First-principles data

tetragonal Mn1 Pt3 Si4 Sr2 (space group No. 115) was studied in optB86b-vdW, where its ΔE_f equals -0.8 eV/atom. orthorhombic Au1 Fr1 Se1 (space group No. 63) was studied in DFT-HSE06, where its ΔE_f equals -0.8 eV/atom. Within MACE-MPA-0 (machine-learned potential), orthorhombic Bi1 Cu4 In3 (space group No. 25) is found to have a ΔE_f of 0.1 eV/atom. Within N12, rhombohedral Ca1 Sn6 Sr1 (space group No. 166) (remark: doubtful: it includes the strain energy of another functional's geometry) is found to have a ΔE_f of -0.4 eV/atom. monoclinic Al8 As3 P5 (space group No. 8) was studied in PBEsol+D3(BJ) (remark: doubtful: it includes the strain energy of another functional's geometry), where its ΔE_f equals -0.4 eV/atom. A sheet of Zr3Se4Te2 (space group C2/m) (1 layer) was studied in HSE06+D3(BJ) (remark: doubtful: it includes the strain energy of another functional's geometry), where its ΔE_f equals -1.2 eV/atom. Within PET-MAD-S 1.6+D3(BJ) (machine-learned potential), tetragonal Hg1 K2 Se4 Sn1 (space group No. 121) is found to have a ΔE_f of -0.9 eV/atom. Within DFT-r2SCAN, In4As3PS8Se8 (space group C2) is found to have a ΔE_f of -0.3 eV/atom. Within mBEEF, InSn2Sb (space group I-42d) (remark: doubtful: it includes the strain energy of another functional's geometry) is found to have a ΔE_f of 0.0 eV/atom. Within PET-OMat-S (machine-learned potential), trigonal C2 Hf1 S2 Sc3 (space group No. 156) is found to have a ΔE_f of -1.4 eV/atom. Within rMS-RPBEl, Ca3Pt4Si2 (space group C2/m) (remark: doubtful: it includes the strain energy of another functional's geometry) is found to have a ΔE_f of -0.9 eV/atom. Ba5Se4Te (space group I4/m) was studied in DFT (LDA) (remark: doubtful: it includes the strain energy of another functional's geometry), where its ΔE_f equals -2.2 eV/atom. trigonal V2 W7 (space group No. 164) was studied in DFT-HSE06 (remark: doubtful: it includes the strain energy of another functional's geometry), where its ΔE_f equals -0.1 eV/atom. monoclinic Sc8 Se5 Te7 (space group No. 6) was studied in DFT-PBEsol, where its ΔE_f equals -1.3 eV/atom. Within DFT-r2SCAN, cubic Au1 Cr2 Se4 (space group No. 227) is found to have a ΔE_f of -0.6 eV/atom. monoclinic Mo1 S3 Se1 V1 (space group No. 8) was studied in vdW-DF3-opt1 (remark: doubtful: it includes the strain energy of another functional's geometry), where its ΔE_f equals -1.0 eV/atom. cubic Co3 Hf12 Pt1 (space group No. 202) was studied in MACE-MPA-0 (machine-learned potential), where its ΔE_f equals -0.1 eV/atom. tetragonal Ba1 Mn1 P1 (space group No. 129) was studied in DFT-r2SCAN (remark: doubtful: it includes the strain energy of another functional's geometry), where its ΔE_f equals -0.7 eV/atom. SnSiTe3 (space group P-31m) was studied in DFT-HSE06 (remark: doubtful: it includes the strain energy of another functional's geometry), where its ΔE_f equals -0.2 eV/atom. monoclinic O6 Sr1 Ta2 (space group No. 12) was studied in MACE-MPA-0 (machine-learned potential), where its ΔE_f equals -3.2 eV/atom. monoclinic Bi6 Ga5 In1 (space group No. 12) was studied in DFT-PBEsol, where its ΔE_f equals 0.1 eV/atom. Cd2ZnS2Te (space group Cm) was studied in DFT-HSE06, where its ΔE_f equals -0.7 eV/atom. orthorhombic Mg1 Se2 Zn1 (space group No. 65) was studied in DFT-r2SCAN, where its ΔE_f equals -1.1 eV/atom. Rb2MnF5 (space group P4/mmm) was studied in DFT-HSE06 (remark: not the ground state), where its ΔE_f equals -2.9 eV/atom.